Calculated properties

Formula & Symmetry & Case & Functional & Remark & Result \\
\hline
orthorhombic PtSi & Pnma & randomly placed Pt atoms on Si sites, 3.0 per 100 lattice sites, or 6% of the Si sites & DFT (PBEsol) & the perfect host distorts too; part may come from the host's own distortion & root mean square deviation (RMSD) of atomic positions from the lattice sites 0.14 angstrom; largest principal strain against the perfect crystal at equal volume (in any cell, uncertain by up to 2 points) 2.5 % \\
baddeleyite (ZrO2) & - & interstitial Mo atom (Mo(i)) & r2SCAN with HSE06 band edges & a lower state may be missing; a further charge may be stable & most positive thermodynamically stable charge state 6 e; lowest stable charge state q 0.00 e \\
amorphous HfSiO4 network & - & reaction Si-O + H2 → Si-H + H-O of one molecule with one Si-O bond, at one 1.62 Å bond picked as typical, with the attacked Si bonded to 4 O, and the leaving O to 2 Si at an angle of 133° to the bond & PBE0-D3(BJ) on r2SCAN+rVV10 geometries & not checked against measurements; a learned potential made the glass; the search is unsure in glasses with a metal & ΔE(free molecule + empty glass → pre-reaction complex) -0.11 eV \\
a 4-atom Mo cluster on bare WC(0001), ending in W & - & lowest flat-lying form & r2SCAN+rVV10 & - & r_min(Mo-Mo) within the cluster 2.47 angstrom; nearest-neighbour distance to surface W 2.55 angstrom; sum of the Bader charges of the cluster atoms -0.34 e; μ_spin(cluster), Hirshfeld 0.0 μ_B; cluster–support adhesion energy, E_adh (gas-phase cluster fixed in the adsorbed geometry as reference, positive for binding) 13.55 eV \\
polar orthorhombic (Pca21) HfO2 with Ca on 3.12% of the cation sites and compensating vacancies on 1.56% of the O sites & - & clamped to the polar phase's (001) plane at -2% biaxial strain, in its own lowest orientation, one quasi-random Hf31CaO63 cell & DFT (r2SCAN) & not checked against measurements & pseudocubic lattice parameter, shortest axis 4.933 angstrom; intermediate axis length of the pseudocubic unit cell 5.146 angstrom; long-axis lattice parameter of the pseudocubic cell 5.272 angstrom \\
one Ta atom on free-standing monolayer 1H-WS2 with one S vacancy in the upper face & - & - & HSE06+rVV10 on r2SCAN+rVV10 geometries & not checked against measurements; from below, a trap on the path costs more to leave & penetration barrier from above, relative to the landing site 4.36 eV; through-layer migration barrier for an atom landing on the lower face, relative to its landing site 0.83 eV \\
bare AlN(10-10) & - & Cl atom (in BCl2; bonded to B, and to Al of the surface) of reacted BCl3 (split into BCl2 (on Al and N) and Cl (on Al)), coverage 1.08 per nm² & PBEsol ΔSCF on r2SCAN+rVV10 geometries & not checked against measurements; other products may be lower & Cl 2p3/2 core-level shift with respect to B-bound Cl in gaseous BCl3 -0.69 eV \\
CH2NH(a) → CHNH(a) + H(a) on the Si-terminated (111) face of NiSi2 & - & - & harmonic transition-state theory on rev-vdW-DF2 & this method missed its lab check on barriers & log10 of the rate constant of the forward reaction in s⁻¹ at 200 °C 4.2; log10 of the rate constant of the forward reaction in s⁻¹ at 300 °C 5.7; log10 of the rate constant of the forward reaction in s⁻¹ at 400 °C 6.7; log10 of the backward rate constant in site⁻¹ s⁻¹ at 300 °C and unit coverages 8.6; log10 of the reactive sticking coefficient at 300 °C -0.2 \\
amorphous Al2O3 on amorphous SiO2 & - & O atom (bonded to 1 Si at 1.73 Å and 2 Al at 1.83 to 1.85 Å; 4.2 Å from the defect's centre; 1.3 Å into the amorphous Al2O3 from the interface) at an O vacancy with added H (charge -1; 1.2 Å into the amorphous Al2O3 from the interface) in a stack & HSE06 ΔSCF & atoms' shifts narrowly missed their lab check; one small model of the interface; atoms move off their sites & oxygen 1s binding energy minus its average over the interior of the amorphous Al2O3 lacking the defect -0.47 eV \\
gas-phase oxidative addition Mo(CH2CHCH2)Cp(CO) + CH3CH2I → Mo(CH2CHCH2)(C2H5)CpI(CO) & - & - & ωB97X-D3(BJ) & - & carbon–iodine distance across the broken bond in the product 3.24 angstrom; Mayer bond order (MBO) of the cleaved C–I bond in the product 0.00; newly formed Mo–C bond distance in the product 2.27 angstrom; Mayer's bond order for the new molybdenum-carbon bond in the reaction product 0.97; newly formed Mo–I bond distance in the product 2.81 angstrom; Mayer's bond order for the new molybdenum-iodine bond in the reaction product 0.87 \\
ZB GaAs & - & interstitial H atom adjacent to substitutional B on the Ga site (H(i)–B(Ga)), in its lowest form at each charge & hybrid DFT (HSE06) & - & P_min (q = -1, EF at VBM), lowest principal value of the elastic dipole tensor Pij (P > 0 for expansion) -9.1 eV; median eigenvalue of Pij for q = -1 and EF = Ev (positive = lattice expansion) -9.1 eV; largest eigenvalue of the defect force-dipole tensor at charge -1, with the Fermi level at the valence band edge (positive when the defect expands the lattice) 0.5 eV \\
amorphous InGaZnO4 cooled from the melt at 270 K/ps & - & O atom (bonded to 1 In, 1 Ga and 1 Zn; 3.82 Å from the defect) at an O vacancy (charge 0; the missing O was bonded to 1 In, 1 Ga and 2 Zn; nearest metals Ga at 1.5 Å, In at 1.9 Å, Zn at 2.2 Å, Zn at 2.5 Å and In at 3.5 Å) & HSE06 on r2SCAN geometries & such values missed their lab check; a learned potential made the glass; the sign means little, as η is near 1 & ¹⁷O quadrupole coupling constant (C_Q) 4.39 MHz \\